Calculated properties

compound; space group; case; theory; remark; result
ordered Ge0.5Si0.5C; P6_3mc; -; GFN1-xTB (tight binding); -; volume per atom 12 Å³ per atom
Zn2GeSiN4; Pc; -; SevenNet-0 (machine-learned potential); without LO-TO splitting; maximum zone-center phonon frequency (no LO-TO splitting) 822 cm⁻¹
ordered AlP0.875As0.125; Cm; -; GGA-PBEsol; -; "calculated density 2.468 g/cm^3; mean NN distance 2.319 Å; lattice parameter a 13.35 Å; lattice parameter b 3.872 Å; unit cell dimension c 13.41 Å; β (conventional cell) 99.64 degrees"
SnGe2N4; Imma; -; HSE06@PBE; -; calculated band gap 1.9 eV
Ag2PtV3O8; Cmc2_1; -; PBE+U; -; E_f -1.6 eV/atom
Zr3Si3N8; R3; -0.8% uniaxial strain along [0001]; GGA-PBE; -; mean transverse strain ε_trans 0.241 %
Al3BSb2As2; Pmm2; -; GGA-PBEsol; -; volume per atom 23 Å³ per atom
CrCo2BSi; Cmcm; -; GGA-PBE; -; volume per atom 10 Å³ per atom
GaAlN2; Cm; -; GGA-PBE; -; "shortest center-to-vertex distance in the Ga coordination polyhedron 1.948 Å; largest Ga–ligand distance in the first coordination shell 1.986 Å"
Ta2O5; Pmm2; +1% uniaxial strain along [001]; r²SCAN; -; effective mass of electrons 0.60 m0
YAlN2; R-3m; on the lattice of ScAlN2; GGA-PBE; without LO-TO splitting; maximum zone-center phonon frequency (no LO-TO splitting) 724 cm⁻¹
ordered Ge0.2Si0.8C; R3m; pressure: 6 GPa; rev-vdW-DF2; -; ΔV/V -3.971 %